Simulation summary

DFT (r2SCAN) gives near-interfacial V_O in model 2 of an amorphous SiO2/InGaZnO4 bilayer, both layers amorphous (5.4 Å into the amorphous SiO2 from interface 1, total charge 0, reaction: Si-Si + a free H atom → Si• + H-Si, or a bridge of H) (remark: one path at one site in one model; a doubtful saddle; no saddle lies above both ends; not checked against measurements) an energy of the transition state relative to the neutral site alone and a free H atom of 0.03 eV.
RPBE predicts that near-interfacial oxygen vacancy in the Si4O5N2/Si(001) system (4.7 Å into the amorphous Si4O5N2 from interface 1, total charge 0, reaction: among the atoms of Si-Si + a free H atom, a step that forms Si-H) (remark: one path at one site in one model; a more direct path may be much lower; a doubtful saddle; no saddle lies above both ends; more than one step, with one saddle converged; not checked against measurements) has an energy of the transition state relative to the neutral site alone and a free H atom of 0.22 eV.